{"formula": "CsCl-type NiAl Σ3 (112)[1-10] symmetric tilt boundary with Mn replacing Al", "case": "solute coverage of 1.24 nm⁻²", "xc": "r²SCAN", "shortest Mn-Ni distance [Å]": 2.49, "shortest Mn-Al distance [Å]": 2.54, "expansion normal to the boundary, relative to the clean one [Å]": 0.00, "magnetic moment of the Mn solute [μB]": 3.66}